First-principles data

monoclinic Sc₂InAlGa₂N₆ [Pm, no. 6]
functional: r2SCAN+D3(BJ)-ATM
energy of mixing from Sc2InGa3N6 and Sc2InAl3N6 in the Pm structure: 8.419 meV/atom